P-3m1 MgCl2(0001) on P-3m1 Mg3Nb6O11(0001), fit 2 by r2SCAN+rVV10 => W_sep 0.339 J/m², shortest interatomic distance across the interface 2.48 angstrom, interface dipole (ID) -1.33 eV
hexagonal cadmium sulfide (0001)A with a cubic platinum(111) overlayer by r2SCAN+rVV10 (remark: this method failed a lab check: work of separation) => W_sep 2.01 J/m²
scandium trialuminide (111) coating on corundum-structured alumina(11−20) by r2SCAN+rVV10 (remark: this method failed a lab check: a work of adhesion's change between two substrates) => W_sep 1.25 J/m², Wad (capped at 2γ_metal) 1.25 J/m², contact angle (CA) 99.7 degrees
rhombohedral LaSb5O12(10-14) with a rhombohedral gallium fluoride (10-14) overlayer by r2SCAN+rVV10 => W_sep 0.888 J/m², shortest interatomic distance across the interface 1.81 angstrom, interface dipole (ID) 2.05 eV
orthorhombic YCuS2(100)/hexagonal zinc sulfide (10-10) stack by r2SCAN+rVV10 with HSE06 band edges => valence band offset Ev(film) − Ev(substrate) 0.550 eV, conduction band offset Ec(film) − Ec(substrate) -0.240 eV
tetragonal boron arsenate (100) with a cubic rhodium(110) overlayer by r2SCAN+rVV10 => shortest interatomic distance across the interface 2.01 angstrom, interface dipole (ID) -2.37 eV
cubic carbon(111) with a hexagonal strontium(0001) overlayer by r2SCAN+rVV10 => shortest interatomic distance across the interface 2.54 angstrom
single-layer zirconium nitride chloride supported on magnesium(0001) by r2SCAN+rVV10 => unrelaxed work of adhesion 0.240 J/m², vertical distance between the monolayer and the surface 3.53 angstrom, WF of the contact 3.91 eV, vacuum level (VL) shift due to the added sheet 0.807 eV
cubic gallium arsenide (100) with a cubic gallium phosphide (110) overlayer, lattice match 2 by r2SCAN+rVV10 => shortest interatomic distance across the interface 2.30 angstrom
rhombohedral nickel titanate (0001)/trigonal magnesium bromide (0001) stack by r2SCAN+rVV10 with HSE06 band edges => valence band offset Ev(film) − Ev(substrate) 1.68 eV, conduction band offset Ec(film) − Ec(substrate) 0.386 eV
hexagonal molybdenum diselenide (0001) with a cubic aluminum(111) overlayer by r2SCAN+rVV10 => shortest interatomic distance across the interface 3.14 angstrom, interface dipole (ID) -0.353 eV
cubic sodium chloride (100) with a hexagonal SrCuAs(10-10) overlayer by r2SCAN+rVV10 => W_sep 0.319 J/m², shortest interatomic distance across the interface 2.45 angstrom, interface dipole (ID) 0.880 eV
orthorhombic ZnO2H2(101) with a tetragonal pentaniobium trisilicide (100) overlayer by r2SCAN+rVV10 (remark: this method failed a lab check: work of separation) => W_sep 1.84 J/m²
orthorhombic Sc4C2S (space group Cmcm) by r2SCAN => atomic volume 15.5 Å3/atom
R-3m Al4C3(0001) on Fm-3m Li2O(111) by r2SCAN+rVV10 => W_sep 1.59 J/m², shortest interatomic distance across the interface 2.06 angstrom, interface dipole (ID) 3.00 eV
orthorhombic Nb4O5 (space group Cmmm) by r2SCAN => K0 229 GPa